Compound & Space group & System & Functional & Remark & Result \\
\hline
a-Al2O3 on a-In3GaZn2O8 & - & O atom (bonded to 2 Al at 1.70 to 1.72 Å with an angle of 145°; 2.6 Å from the defect's centre; 1.8 Å into the amorphous Al2O3 from the interface) at an O vacancy (charge 0; 0.6 Å into the amorphous In3GaZn2O8 from the interface) in a stack & HSE06 hybrid DFT & one small model of the interface & intrinsic-atomic-orbital (IAO) charge of O (ground state) -0.94 e \\
diamond cubic Si & Fd-3m & S on Si's site next to interstitial H, charge 0, spin 1/2, about C3v symmetry, nucleus: Si with 4 Si at 2.35 to 2.36 Å, 3.86 Å from the atom with the most spin, mean of 3 alike & HSE06 hybrid DFT & the cell is far too small for this state & net spin on the atom (in its Voronoi cell) 0.009 electrons; net s spin on the atom (in its PAW sphere) 0.002 electrons; net p spin on the atom (in its PAW sphere) 0.001 electrons \\
N4 Si3 & P31c & α-Si3N4-type, uniaxial tension along [0001], other stresses relaxed & r2SCAN meta-GGA & - & transverse strain (perpendicular to the load and to [1-100], at 30% tensile strain) -6.3 % \\
interface-adjacent H interstitial at the coherent Al0.5Ga0.5N/GaN(0001) heterointerface & - & Al0.5Ga0.5N side, 6.3 Å from interface 1, adjacent GaN (0001) with Ga polarity, charge state +1 at a 1 Ga + 1 N site, charge state -1 at a 2 Al + 1 Ga site & r2SCAN meta-GGA & one site in one model; a metastable level in HSE06; the H stays a proton, with its electrons on the stack's own atoms; its depth differs with its charge; the same calculation in HSE06 missed its lab check & transition level above valence band of GaN (0/-1) 1.40 eV \\
rock salt ZnO with Ge on 4.17% of the cation sites and compensating vacancies on 4.17% of the cation sites & - & stress-free, one quasi-random Zn44Ge2O48 cell & r2SCAN meta-GGA & not checked against measurements & lattice constant a 4.262 Å \\
ZB GaAs & - & substitutional Ta on the Ga site, charge 0, spin 1, about Td symmetry, nucleus: Ta with 4 As at 2.52 Å, part of the defect and with the most spin & PBEsol on HSE06 geometries & - & net spin on the atom (in its Voronoi cell) 1.320 electrons \\
non-crystalline In-Zn oxide of metal composition In:Zn = 1:1 & - & O atom (bonded to 2 In and 2 Zn; 3.06 Å from the defect) at an O vacancy holding two H (charge +2; as one H on metal and a hydroxyl; the missing O was bonded to 3 In and 1 Zn; nearest metals Zn at 1.8 Å, In at 2.2 Å, In at 2.3 Å, In at 2.8 Å and In at 3.0 Å) & r2SCAN meta-GGA & such values missed their lab check; a learned potential made the glass & quadrupole coupling C_Q of ¹⁷O 3.31 MHz; field-gradient asymmetry η 0.89 \\
zb-GaN:Zn,W with Zn on 6.25% and W on 2.08% of cation sites & - & cell and ions relaxed to zero stress, single Ga44Zn3WN48 SQS cell & r2SCAN+rVV10 & - & mean Bader charge of Ga 1.65 e; mean Bader charge of Zn 1.10 e; mean Bader charge of W 2.48 e; mean Bader charge of N -1.64 e \\
non-crystalline Ga2O3 & - & Ga atom (bonded to 5 O at 1.90 to 2.00 Å), non-defective cell, melt-quench realization 7 & LAK on r2SCAN geometries & such values missed their lab check; a learned potential made the glass & quadrupole coupling C_Q of ⁷¹Ga 17.9 MHz \\
Ga7AlAs8 & F-43m & interstitial H, an ordered alloy & HSE06 hybrid DFT & - & distance from the H atom to its nearest neighbour, As (charge +1) 1.53 Å; distance from the H atom to its nearest neighbour, Al (charge -1) 1.71 Å \\
Ge(111):H (1 H per top Ge) & - & etch step (*Ge)GeHF2 + HF(g) → *GeH + GeHF3(g) (HF breaking the last Ge-Ge back bond), cell area 1.25 nm² & r2SCAN+rVV10 & - & length of the new Ge-H bond in the product 1.54 Å \\
Nb_4/NH-TiN(111) (full NH layer on the next N sites) & - & - & r2SCAN+rVV10 & an idealized termination; this method missed its lab check; reactions weren't searched for, so a lower one may exist & energy of a form that breaks surface bonds, relative to the lowest intact form -5.72 eV \\